When orthorhombic Os₂CaO₆ (space group Pnma) is calculated with r2SCANh, the largest atomic moment is 1.16 μB and the magnetisation is 0.00 T. When monoclinic Al₂MnO₅ (space group Cc) is calculated with DFT-HSE06 (remark: the magnetic order is undecided), the largest atomic moment is 2.52 μB, the magnetisation is 0.49 T and the lead of parallel spins over the best other order is 1 meV per magnetic atom. When rhombohedral ZrMnPbO₅ (space group R32) is calculated with r2SCAN+U+rVV10 (remark: the magnetic order is undecided), the largest atomic moment is 2.64 μB, the magnetisation is 0.00 T and the lead of parallel spins over the best other order is -1 meV per magnetic atom. When cubic Sn₁₂Fe₄ThSr₃ (space group Pm-3n) is calculated with DFT-r2SCAN, the largest atomic moment is 2.48 μB, the magnetisation is 0.00 T, the size of the spin polarisation at Fermi level is 0.00 % and the lead of parallel spins over the best other order is -30 meV per magnetic atom. We ran r2SCAN+rVV10 on trigonal Ni₃CoScAs₄ (space group P3m1) and found that its largest atomic moment is 2.03 μB and its size of the spin polarisation at Fermi level is 13 %. When rhombohedral HfCu₂O₄ (space group R-3m) is calculated with DFT-r2SCAN (remark: the magnetic order is undecided), the largest atomic moment is 0.14 μB, the magnetisation is 0.06 T, the size of the spin polarisation at Fermi level is 57 % and the lead of parallel spins over the best other order is 2 meV per magnetic atom. When orthorhombic SnV₃ (space group Cmcm) is calculated with DFT-r2SCAN (remark: the magnetic order is undecided), the largest atomic moment is 0.95 μB, the magnetisation is 0.00 T and the size of the spin polarisation at Fermi level is 0.00 %. When monoclinic RhFeCa₂O₆ (space group P2₁/c) is calculated with r2SCAN+U, the largest atomic moment is 3.87 μB, the magnetisation is 0.00 T and the lead of parallel spins over the best other order is -7 meV per magnetic atom. We ran r2SCAN+U+rVV10 on triclinic Co₂Sb₂O₅ (space group P-1) (remark: the magnetic order is undecided) and found that its largest atomic moment is 2.59 μB, its magnetisation is 0.06 T and its lead of parallel spins over the best other order is -25 meV per magnetic atom. When rutile FeO₂ is calculated with DFT-r2SCAN, the largest atomic moment is 1.50 μB and the magnetisation is 0.89 T. We ran DFT-r2SCAN on hexagonal VHgTe₂ (space group P6₃/mmc) and found that its largest atomic moment is 1.24 μB, its magnetisation is 0.00 T and its lead of parallel spins over the best other order is -2 meV per magnetic atom. We ran r2SCAN+rVV10 on monoclinic Ru₂BiO₅ (space group P2₁) and found that its largest atomic moment is 0.36 μB, its magnetisation is 0.01 T and its size of the spin polarisation at Fermi level is 2 %. We ran r2SCAN+U on trigonal VLi₂O₂ (space group P-3m1) and found that its largest atomic moment is 2.23 μB, its magnetisation is 0.00 T and its lead of parallel spins over the best other order is -164 meV per magnetic atom. When BaWO3 (space group Pm-3m) is calculated with DFT-r2SCAN, the largest atomic moment is 0.59 μB, the magnetisation is 0.00 T, the size of the spin polarisation at Fermi level is 0.00 % and the lead of parallel spins over the best other order is -23 meV per magnetic atom. When orthorhombic PtNiCo₂ (space group Ama2) is calculated with DFT-r2SCAN, the largest atomic moment is 2.13 μB, the magnetisation is 1.26 T, the size of the spin polarisation at Fermi level is 63 % and the lead of parallel spins over the best other order is 89 meV per magnetic atom. We ran r2SCAN+U on MnTi2GeO6 (space group P-3) and found that its largest atomic moment is 4.14 μB, its magnetisation is 0.00 T and its lead of parallel spins over the best other order is -28 meV per magnetic atom. We ran DFT-PBEsol on tetragonal VLuGe (space group I4/mmm) (remark: the magnetic order is undecided) and found that its largest atomic moment is 0.06 μB, its magnetisation is 0.05 T and its size of the spin polarisation at Fermi level is 4 %. When Fe2Ni2Ir (space group Pmmm) is calculated with DFT-r2SCAN, the largest atomic moment is 3.22 μB, the magnetisation is 0.95 T, the size of the spin polarisation at Fermi level is 34 % and the lead of parallel spins over the best other order is -57 meV per magnetic atom. When rhombohedral V₆Hf₂LaSr₇O₂₄ (space group R-3m) is calculated with DFT-PBEsol, the largest atomic moment is 0.62 μB, the magnetisation is 0.00 T, the size of the spin polarisation at Fermi level is 0.00 % and the lead of parallel spins over the best other order is -14 meV per magnetic atom. We ran r2SCAN+U on monoclinic VP₂O₇ (space group P2₁) (remark: the magnetic order is undecided) and found that its largest atomic moment is 0.82 μB, its magnetisation is 0.09 T and its lead of parallel spins over the best other order is 0.0 meV per magnetic atom. We ran r2SCAN+U on triclinic CrFe₂LuO₆ (space group P1) and found that its largest atomic moment is 3.91 μB and its lead of parallel spins over the best other order is -148 meV per magnetic atom. We ran DFT-r2SCAN on rhombohedral MnRe₄ (space group R-3m) and found that its largest atomic moment is 3.50 μB, its magnetisation is 0.00 T, its size of the spin polarisation at Fermi level is 0.00 % and its lead of parallel spins over the best other order is -84 meV per magnetic atom. When tetragonal FeHfSrBaPN₂H (space group P4/nmm) is calculated with DFT-r2SCAN, the largest atomic moment is 2.92 μB, the magnetisation is 0.00 T, the size of the spin polarisation at Fermi level is 0.00 % and the lead of parallel spins over the best other order is -359 meV per magnetic atom. When tetragonal VO₂ (space group I-4) is calculated with r2SCAN+U, the largest atomic moment is 1.23 μB, the magnetisation is 0.17 T and the lead of parallel spins over the best other order is 13 meV per magnetic atom. When orthorhombic Ca₇B₂ (space group Pmc2₁) is calculated with DFT-r2SCAN (remark: the magnetic order is undecided), the largest atomic moment is 0.10 μB, the magnetisation is 0.00 T and the size of the spin polarisation at Fermi level is 6 %. We ran r2SCAN+U on monoclinic PtNi₂CuO₅ (space group P2/m) and found that its largest atomic moment is 1.66 μB, its magnetisation is 0.06 T and its lead of parallel spins over the best other order is -96 meV per magnetic atom. We ran DFT-r2SCAN on cubic Sn₄Cr₃VTi₈ (space group P-43m) and found that its largest atomic moment is 3.31 μB, its magnetisation is 0.04 T and its size of the spin polarisation at Fermi level is 86 %. We ran r2SCAN+U on tetragonal MoTiNiO₆ (space group P-42₁m) (remark: the magnetic order is undecided) and found that its largest atomic moment is 1.66 μB, its magnetisation is 0.24 T and its lead of parallel spins over the best other order is 0.0 meV per magnetic atom. When triclinic Nb₂FeO₇ (space group P-1) is calculated with r2SCAN+U+rVV10, the largest atomic moment is 3.93 μB, the magnetisation is 0.00 T and the lead of parallel spins over the best other order is -89 meV per magnetic atom. We ran DFT-r2SCAN on Cr9Ga2Si (space group P42/mmc) and found that its largest atomic moment is 2.41 μB, its magnetisation is 0.00 T, its size of the spin polarisation at Fermi level is 4 % and its lead of parallel spins over the best other order is -81 meV per magnetic atom. When LiFeSe2 (space group I-42d) is calculated with r2SCAN+rVV10, the largest atomic moment is 3.48 μB, the magnetisation is 0.00 T and the lead of parallel spins over the best other order is -456 meV per magnetic atom. We ran DFT-r2SCAN on Mg3VCoNi (space group F-43m) and found that its largest atomic moment is 1.25 μB, its magnetisation is 0.01 T and its size of the spin polarisation at Fermi level is 10 %.